Computed values

GGA-PBE predicts that In<sub>2</sub>AlAs<sub>3</sub> in Cm (Cm configuration) has an energy relative to the Imm2 order of 7.328 meV/atom.
DFT-LDA gives Sr<sub>2</sub>FeOsO<sub>6</sub> in P4/mmm (P4/mmm ordering, 33% unlike pairs) a spin polarisation near the Fermi level of -9.70 %.
r2SCAN+D3(BJ) predicts that NbOCl3 in P42/mnm (-3.6% biaxial strain in the (001) plane) has an energy relative to the unstrained cell of 8.457 meV/atom and a mean in-plane stress, positive in tension of -1.647 GPa.
AM05 gives hcp yttrium a density of states within about 0.2 eV of the Fermi level of 1.943 states/eV per atom and a mean Fermi velocity of 2.769 10⁵ m/s.
EAM (force field) predicts that Fe3Au in Pm-3m has a shear modulus (Hill average) of 40.82 GPa, a Young's modulus (Hill average) of 111.0 GPa, an elastic constant C11 of 156.2 GPa, an elastic constant C12 of 118.5 GPa, an elastic constant C44 of 68.08 GPa and a Poisson's ratio (Hill average) of 0.359.
r²SCAN predicts that Ag<sub>2</sub>HgSiTe<sub>4</sub> in I-42m (remark: doubtful: the gap is so narrow that the bands may be inverted) has a mean electron effective mass of 0.04 m_e.
GGA-PBEsol predicts that YRh<sub>3</sub>B in Pm-3m (lattice fixed to that of LaRh<sub>3</sub>B) has a density of states within about 0.2 eV of the Fermi level of 0.746 states/eV per atom.
GGA-PBEsol predicts that Pb2SeTe in P4mm (+1% uniaxial strain along [001], other dimensions held) (remark: without LO-TO splitting) has a highest zone-center phonon frequency of 101 cm-1.
GGA-PBEsol gives SnSi2O6 in C222 a volume of 16.3 Å³/atom.
GGA-PBE gives In3O4Cl in P4/mmm a volume of 16.4 Å³/atom.
MACE-MPA-0 (machine-learned potential) gives GeSi<sub>3</sub>O<sub>8</sub> in P312 (P312 ordering, 50% unlike pairs) an energy relative to the P3 order of -0.317 meV/atom.
PBE+D3(BJ) gives InAlPSb in P3m1 a volume of 27.4 Å³/atom.